Computed values

monoclinic C14H12FeN2O6 (space group C2/c); r²SCAN+rVV10 shifted to the HSE06 gap; refractive index at 589 nm (at 29° from c) 1.71; refractive index at 589 nm (along b) 1.82; refractive index at 589 nm (at 27° from a) 2.16
Ba2PdGa4Ge3 (space group P-4m2); r²SCAN; interband ε2 (0.5 eV) 85; interband ε2 (0.75 eV) 40; interband ε2 (1 eV) 37; interband ε2 (1.25 eV) 32; interband ε2 (1.5 eV) 20; interband ε2 (2 eV) 21
cubic Y2Pt2S7 (space group Fd-3m); r²SCAN with spin–orbit coupling; valence spin splitting 0.00 meV; valence spin splitting coefficient α 0.00 eV Å; conduction spin splitting 0.00 meV; conduction spin splitting coefficient α 0.00 eV Å
monoclinic Tl2InGaI4 (space group P2/m); r²SCAN+rVV10; electron density of states mass 0.39 m_e; effective density of conduction states at 300 K 6e+18 per cm³; distance to the next conduction band 0.01 eV; hole mass 0.30 m_e; hole density of states mass 0.36 m_e; effective density of valence states at 300 K 5.4e+18 per cm³